First-principles data

the reaction Al(CH3CH(CH2)CH3)2* + TiCl4* → Al(CH3CH(CH2)CH3)2Cl* + TiCl3* on Al-terminated γ-TiAl(110) by rev-vdW-DF2 (remark: this method missed its lab check; the program warned about an electronic state; a lower minimum lies just before the saddle) → Ea relative to separately adsorbed reactants 0.44 eV
third transition state in the aqueous cleavage of the Si-O bond of Si(OSiH3)2F-OSiH3 (a cluster model of SiO2) by water (helped by H2PO4⁻), 3 further explicit waters, etchant at 1 mol/L, associative path; at this point: H transfer by ωB97M-V/SMD//B3LYP-D4 → WBI of the Si–O bond to the leaving group 0.40, intrinsic atomic orbital (IAO) charge on the Si center 1.91 e, partial charge on the leaving oxygen from intrinsic atomic orbital analysis -0.89 e
bilayer of WSSe (S-W-Se from the bottom) midway between AbA BaB and AbA CbC stacking, stacking written from the bottom layer up, anion sites capitalized by optB86b-vdW (remark: not checked against measurements) → Δφ (electrostatic potential in vacuum, above minus below) 1376.0 mV
Cu at the Ir(111)/TiN(111) coincidence interface with N-terminated TiN, 1 solute per 1.02 nm², 16:13 surface unit cell match, twist angle 13.9°, TiN strain 0.8% and 0.8% by r2SCAN (remark: this method missed its lab check; an idealized interface, with no sites tried inside the TiN) → Δ(2γ_int) per solute atom in the Rice-Wang model, solute on the TiN fracture surface (negative = embrittling) 0.54 eV, change in interfacial work of separation ΔW_sep per area, solute on the TiN side after fracture 0.08 J m⁻²
amorphous Si₃N₄ surface with 4.3 NH₂ nm⁻² and 4.3 NH nm⁻², reaction RuO4 → RuO4* (in which the surface's Si-N bond parts) at a full inhibitor layer of butylamine (bound by BuNH2 → C4H11N*; 1.7 per nm²), in-plane cell area 1.16 nm², pressure of the gas 10 Pa by transition-state theory on r2SCAN+rVV10 (remark: not checked against measurements; from a constrained structure, not a true saddle; its edge-sharing tetrahedra may be unusually reactive; one patch of a glass that a learned potential made; the adsorbed precursor is ionized, so this holds only at about one per cell; the slab has a lower form; with estimated vibrations) → log10 A (s⁻¹), reaction from the adsorbed state, 250 °C 12.3, log10(k/s⁻¹) from the adsorbed state at 250 °C -29.5
4H-SiC, interstitial W atom, 4H polytype, charge +3, spin 1/2, about Cs symmetry, nucleus: Si with 4 C at 1.77 to 2.04 Å and 1 W at 2.33 Å, 2.33 Å from the atom with the most spin, mean of 2 alike by r2SCAN on HSE06 geometries → spin-up minus spin-down electron count in the atom's Voronoi cell 0.032 electrons
Al–CH₃CH(CH₂)CH₃ bond cleavage in Al(CH₃CH(CH₂)CH₃)* to give Al* + CH₃CH(CH₂)CH₃* on the Al-terminated (100) surface of RuAl by rev-vdW-DF2 (remark: this method missed its lab check) → Ea from the adsorbed reactant 0.13 eV
gas-phase reaction GaMe3 + HF → GaMe2F + CH4 by transition-state theory on PBE0-D3(BJ) (remark: not checked against measurements; the barrier from the reactants' complex may be much higher) → base-10 logarithm of the per-molecule reaction rate in s⁻¹ at 200 °C and p(co-reactant) = 100 Pa 2.0, base-10 logarithm of the per-molecule reaction rate in s⁻¹ at 300 °C and p(co-reactant) = 100 Pa 2.2, base-10 logarithm of the per-molecule reaction rate in s⁻¹ at 400 °C and p(co-reactant) = 100 Pa 2.3
Si₂₈B₆P₄O₇₅ glass (a borophosphosilicate with Si, B and P in the atomic proportions 14:3:2), reaction P-O + H2O → P-OH + H-O of one molecule with one P-O bond, at one 1.58 Å bond picked for a low transition state, with the attacked P bonded to 4 O, and the leaving O to 1 P and 1 Si at an angle of 131° to the bond, with the molecule beside it, before it reacts by r2SCAN+rVV10 (remark: the glass is a bond-switching model; other bonds change too) → separation between the P under attack and the departing O 1.56 Å, r(P_attacked–O_molecule) 3.34 Å, separation between the incoming molecule's O and the transferred H 0.98 Å, leaving O–transferred H separation 4.47 Å
a-InGaZnO (In:Ga:Zn = 10:1:1), O atom (of a hydroxyl; neighbours In at 2.24 Å (which has 6 O), In at 2.28 Å (6 O), In at 2.36 Å (6 O); H at 0.974 Å; 0.97 Å from the defect) at interstitial H (charge +1; as a hydroxyl; nearest metals In at 2.5 Å, In at 2.6 Å, In at 2.7 Å, In at 2.9 Å and In at 3.1 Å) by r2SCAN (remark: such values missed their lab check; a learned potential made the glass; includes a lasting rearrangement of the glass) → ¹⁷O quadrupolar coupling constant C_Q -5.85 MHz, quadrupole asymmetry parameter η 0.56
IrF₂ + H⁻ channel of DEA to gaseous IrHF₂ by B2GP-PLYP-D3(BJ)//ωB97X-D3(BJ) (remark: not checked against measurements) → thermochemical threshold Eth(0 K) 2.21 eV
thiospinel CuIr2S4 (Fd-3m), r2SCAN structure by PBEsol + Boltzmann transport with a constant mean free path (remark: not checked against measurements) → transverse ordinary magnetoresistance Δρ/ρ0 (three-axis mean, B × mean free path = 100 T·nm) 1.2 %, transverse ordinary magnetoresistance Δρ/ρ0 (three-axis mean, B × mean free path = 1000 T·nm) 40 %, longitudinal orbital MR (three-axis average, field × mean free path = 100 T nm) 0.74 %, longitudinal orbital MR (three-axis average, field × mean free path = 1000 T nm) 19 %